First-principles data

formula, system, functional, remark, result
a free-standing (010) film of 2 cation layers cut from polar orthorhombic (Pca21) ZrO2, "polar axis c, with 2 H2O taken up on each face per 27 Å² cell", r2SCAN+rVV10, not checked against measurements, "mid-film polar off-centering as a proportion of bulk, measured along the bulk off-centering direction 97 %; in-plane polar displacement of cations relative to anions at the film centre (magnitude) 0.280 Å; absolute value of the out-of-plane polar displacement u_OOP (cations relative to anions, slab centre) 0.000 Å"
a free-standing (10-10) film of 6 cation layers cut from wurtzite (P63mc) ZnO, "at -2% biaxial strain, bare", r2SCAN+rVV10, not checked against measurements, "mid-film polar off-centering as a proportion of bulk, measured along the bulk off-centering direction 101 %; in-plane polar displacement of cations relative to anions at the film centre (magnitude) 0.585 Å; absolute value of the out-of-plane polar displacement u_OOP (cations relative to anions, slab centre) 0.001 Å"
"freestanding (001)-oriented HfO2 thin film 6 cation layers thick, cut from the ferroelectric orthorhombic Pca2_1 phase", "polar axis c, with 1 × (OH⁻ added on the positive face and H⁺ added on the negative face) per 26 Å² cell", r2SCAN+rVV10, not checked against measurements, "mid-film polar off-centering as a proportion of bulk, measured along the bulk off-centering direction 109 %; in-plane polar displacement of cations relative to anions at the film centre (magnitude) 0.006 Å; relative cation–anion displacement at the centre of the film (positive for cations shifted towards the positive surface) 0.314 Å"
"freestanding (111)-oriented Hf0.5Zr0.5O2 thin film 5 cation layers thick, cut from the ferroelectric orthorhombic Pca2_1 phase", "polar axis c, Hf and Zr in alternate planes, with 4 H2O taken up on each face and 1 × (H⁺ taken off on the positive face and H⁺ added on the negative face) per 45 Å² cell", r2SCAN+rVV10, not checked against measurements, "mid-film polar off-centering as a proportion of bulk, measured along the bulk off-centering direction 105 %; in-plane polar displacement of cations relative to anions at the film centre (magnitude) 0.248 Å; relative cation–anion displacement at the centre of the film (positive for cations shifted towards the positive surface) 0.177 Å"
isolated GaN(0001) slab of 6 cation planes built from the P6_3mc wurtzite phase, "2×2 cell, with 3 × (Cl⁻ added on the positive face and H⁺ added on the negative face) per 35 Å² cell", r2SCAN+rVV10, not checked against measurements, "mid-film polar off-centering as a proportion of bulk, measured along the bulk off-centering direction 101 %; in-plane polar displacement of cations relative to anions at the film centre (magnitude) 0.000 Å; relative cation–anion displacement at the centre of the film (positive for cations shifted towards the positive surface) 0.647 Å"
a free-standing (0001) film of 6 cation layers cut from wurtzite (P63mc) AlN, "2×2 cell, with 2 × (F⁻ added on the positive face and H⁺ added on the negative face) per 33 Å² cell", r2SCAN+rVV10, not checked against measurements, "mid-film polar off-centering as a proportion of bulk, measured along the bulk off-centering direction 80 %; in-plane polar displacement of cations relative to anions at the film centre (magnitude) 0.001 Å; relative cation–anion displacement at the centre of the film (positive for cations shifted towards the positive surface) 0.470 Å"